Computed values

With RPBE on rescaled rev-vdW-DF2 geometries, we obtain for subsurface P_i in MoSi$_{2}$(112) (tetragonal, Si termination) (P areal density 1.2 nm⁻², energetically preferred site in the top 2.15 Å of the solid) (remark: the same calculation in rev-vdW-DF2 missed its lab check on pure metals; a host atom moved far off its site; metastable, as a structure with a displaced host atom lies over 1 eV lower) an absorption energy (P taken from gaseous PH3 minus 3/2 H2, negative if exothermic) of 3.67 eV and an energy relative to P on the surface of 4.37 eV.

With HSE06, we obtain for the complex formed by a Zn vacancy and a Ga antisite on the Zn site in IGZO (InGaZnO$_{4}$) (No. 10) (Ga and Zn ordered in rows, charge 0, spin 1/2, about Cs symmetry, nucleus: In with 6 O at 2.12 to 2.22 Å, 2.22 Å from the atom with the most spin) (remark: this charge is never the stable one; the isotropic part lacks core polarization) a principal ¹¹⁵In hyperfine value (smallest in size) of -144 MHz, a principal ¹¹⁵In hyperfine value (middle in size) of -144 MHz and a principal ¹¹⁵In hyperfine value (largest in size) of -145 MHz.

With r²SCAN-D4//ωB97X-D3(BJ), we obtain for the gas-phase protolysis RhCp(CO)2 + HCOOH → Rh(HCOO)(CO)2 + CpH (remark: the same calculation in ωB97M-V missed its lab check on activation energies; part of the path wasn't followed, so the barrier may be higher) an activation enthalpy at 298 K (from separated reactants, singlet path) of 64.9 kJ/mol.

With DD-RSH-CAM, we obtain for interstitial Mo in hafnium orthosilicate (HfSiO$_{4}$) (No. 141) (remark: a lower state may be missing; this method missed its lab check) a highest stable charge of 6 e and a lowest stable charge of -4 e.

Calculations on pseudomorphic Ru/Hf(0001) with r²SCAN+rVV10 yield a biaxial misfit strain (positive if stretched) (against its own hcp (0001)) of 18.2 %.

With rev-vdW-DF2, we obtain for the net deposition reaction Ti(C$_{6}$H$_{6}$)$_{2}$ (g) + 2 SiH$_{2}$I$_{2}$ (g) -> TiSi$_{2}$ (s) + 2 C$_{6}$H$_{6}$ (g) + 4 HI (g) (remark: this method missed its lab check, putting depositions too far uphill) an electronic reaction energy of 0.71 eV, a reaction free energy with each gas at 1 bar (200 °C) of -1.16 eV, a reaction free energy with each gas at 1 bar (300 °C) of -1.52 eV and a reaction free energy with each gas at 1 bar (400 °C) of -1.88 eV.

With r2SCAN, we obtain for the midpoint of the slip by 1/6[11-2] on (111) in a random fcc Cu0.25Au0.75 alloy (without segregation) (remark: not checked against measurements) a generalized stacking fault energy of 86.8 mJ/m².

With r²SCAN ΔSCF on r²SCAN+rVV10 geometries, we obtain for a Mo atom (in C5MoO5; bonded to 5 C, and to N of the surface) of the adsorbed product of the step Mo(CO)6 → Mo(CO)5* + CO on NH$_{2}$- and NH-covered beta-phase Si$_{3}$N$_{4}$(0001) (6.0 and 6.0 per nm², respectively) (areal coverage of 0.67 per square nanometer) (remark: not checked against measurements; the product may have lower forms; less sure for a transition metal in a compound) a core-level Mo 3d5/2 binding-energy shift (relative to Mo bonded to 6 C in gaseous hexacarbonylmolybdenum) of -2.46 eV, an initial-state part of the Mo 3d5/2 shift (relative to Mo bonded to 6 C in gaseous hexacarbonylmolybdenum) of -1.61 eV and a final-state (screening) part of the Mo 3d5/2 shift (relative to Mo bonded to 6 C in gaseous hexacarbonylmolybdenum) of -0.85 eV.